At the HSE06 ΔSCF on r2SCAN+rVV10 geometries level, a C atom (bonded to 3 H and O; one of 4 alike) of intact adsorbed Hf(OMe)4 on amorphous SiO2 with 4.1 OH per nm² (coverage 0.69 per nm²) (remark: not checked against measurements; one small patch, and a learned potential made the glass; the surface is metastable, as it has a lower form) shows a core-level C 1s binding-energy shift (relative to C bonded to 3 H and O in gaseous Hf(OMe)4) of -0.31 eV.